Q: What does r²SCAN, intrinsic part, bands filled at 300 K give for ZrBi [No. 63]?
A: The spin Hall conductivity in r2SCAN with the spin along its own flow is 153 ħ/e S/cm and the spin Hall conductivity in r2SCAN is -137 ħ/e S/cm.

Task: estimate the DFT-r2SCAN result for LiY₆Ni₂ [No. 71].
Answer: density 4.72 g/cm³, energy above competing phases 31 meV/atom, cohesive energy 4.11 eV/atom and states at Fermi level 0.85 per eV per atom

Q: What does G0W0 with the Bethe-Salpeter equation (from r²SCAN) give for tribarium silicate (Ba₃SiO₅) [No. 140]?
A: The theoretical optical gap by G0W0 and the Bethe-Salpeter equation is 5.11 eV, the energy of the lowest direct exciton by G0W0 and the Bethe-Salpeter equation is 5.13 eV and the theoretical binding energy of the exciton that the optical gap counts is 0.65 eV.

Q: What does Eliashberg theory (on r²SCAN's linear response, with PBEsol's spin-orbit correction) give for Sc₄GeTe₃ [No. 221] (spin-orbit: if heavy)?
A: The coherence length without defects in r2SCAN, with any correction for spin-orbit coupling is 5274 nm and the product of λ and the phonons' mean square energy in r2SCAN, with any correction for spin-orbit coupling is 114 meV².

Task: estimate the DFT-PBEsol result for the Zr₅AlSn₂(211) surface [No. 140].
Answer: surface energy 1.85 J/m2

Task: estimate the DFT-r2SCAN result for Li₂SrMg₂ [No. 166].
Answer: density 1.85 g/cm³, energy above competing phases 48 meV/atom, cohesive energy 1.69 eV/atom and states at Fermi level 0.53 per eV per atom

Task: estimate the r²SCANh result for CaSn(BO₃)₂ [No. 148].
Answer: theoretical band gap 5.76 eV

Task: estimate the DFT-HSE06 result for ordered CdSiAs₀.₅P₁.₅ [No. 5].
Answer: complexity factor of the holes in HSE06 1.1, hole mass in HSE06, in the lightest direction 0.22 mₑ, hole mass in HSE06, in the heaviest direction 0.77 mₑ, least vertical distance from the holes' band to the next, near its edge, in HSE06 0.21 eV, assured complexity factor of the holes in HSE06 1.0 and assured density-of-states mass of the holes in HSE06 0.40 mₑ

Task: estimate the DFT-r2SCAN result for Ca4OsN4 [P-1].
Answer: volume 15.2 Å³/atom

Task: estimate the DFT-HSE06 result for RaGeO3 [R-3m].
Answer: theoretical least direct gap 3.37 eV

Task: estimate the DFT-r2SCAN result for the (010) surface of CuHgInTe3 [Cm].
Answer: ionization potential 4.87 eV

Task: estimate the DFT-HSE06 result for KLiS [P63/mmc].
Answer: theoretical band gap 3.92 eV

Task: estimate the DFT-r2SCAN result for the (010) surface of Zn3Mo2O9 [P21/m].
Answer: surface energy 0.50 J/m2

Q: What does G0W0 with spin-orbit coupling give for ordered Mg₀.₅Hg₀.₂₅Cd₀.₂₅Se [No. 82]?
A: The theoretical band gap is 2.39 eV.

Q: What does strained cells' stresses (r²SCAN+rVV10) give for MgBeSn₂P₄ [No. 82] (temperature: 900, carriers: electrons, doping: 19)?
A: The longitudinal modulus, as AMSET was given it is 124 GPa.

Task: estimate the a model fitted to full electron-phonon transport (PBEsol, on bands fitted to HSE06's) result for CdI2-type silicon(IV) sulfide [No. 164].
Answer: best power factor with electrons, as a mean over directions, by a model fitted to full matrix elements 26 μW/(cm K²)

Q: What does r²SCAN+U give for ordered Ba₀.₇₅Sr₀.₂₅Y₂CuO₅ [No. 6]?
A: The magnetic moment is 0.00 μB/atom.

Task: estimate the r²SCAN+rVV10 result for the (021) surface of LuPdGa2 [Cmcm].
Answer: surface energy 1.73 J/m2

Q: What does DFT-r2SCAN give for LiBa₄Pb₁₂ [No. 229]?
A: The formation energy is -0.46 eV/atom.

Task: estimate the r²SCAN+rVV10 result for Co3Se4 [C2/m].
Answer: theoretical band gap 0.00 eV

Task: estimate the DFT-r2SCAN result for strontium yttrate (SrY₂O₄) [No. 63].
Answer: bulk modulus 128 GPa

Q: What does rev-vdW-DF2 give for SrCuSF [No. 129]?
A: The density is 5.02 g/cm³ and the energy above competing phases is -18 meV/atom.

Q: What does DFT-r2SCAN give for LaRhSi [No. 198]?
A: The phonon-limited resistivity at 300 K along the best direction in r2SCAN, with any correction for spin-orbit coupling is 73.33 μΩ cm.

Q: What does DFT-r2SCAN give for the La₂RhAu(101̄) surface [No. 11]?
A: The work function is 2.98 eV.